Computed values

| formula | symmetry | system | functional | remark | total energy with respect to the R3̄m structure [meV per atom] |
|---|---|---|---|---|---|
| rhombohedral MgCdO₂ | R3m, #160 | - | RPA@r2SCAN | - | 93.25 |
| rhombohedral Ca₂SeTe | R3m, #160 | - | PBEsol | - | 73.12 |
| cubic boron monoselenide (BSe) | Fm3̄m, #225 | - | RPA@r2SCAN | - | 1189 |
| hexagonal gallium selenide (GaSe) | P6₃/mmc, #194 | - | PET-OMat-S (machine-learned potential) | doubtful: it includes the strain energy of another functional's geometry | 268.7 |
| NaN3 | C2/m | - | r²SCAN | - | -1.73 |
| rhombohedral silver aluminum sulfide (AgAlS₂) | R3m, #160 | - | SCAN | doubtful: it includes the strain energy of another functional's geometry | 41.24 |
| Y2C | Cmcm | - | HISS | doubtful: it includes the strain energy of another functional's geometry | 99.63 |
| rhombohedral Ba₂STe | R3m, #160 | - | PBEsol | - | 51.48 |
| hexagonal silver aluminate (AgAlO₂) | P6₃/mmc, #194 | - | r²SCAN | - | -0.06 |
| β-GaS | P63/mmc | started as P63/mmc | rev-vdW-DF2 | - | -4.83 |
| rhombohedral Bi₂Se₂Te | R3m, #160 | - | r2SCAN+D4 | - | -42.35 |
| tetragonal MgHfN₂ | I4₁/amd, #141 | - | WC | - | -11.26 |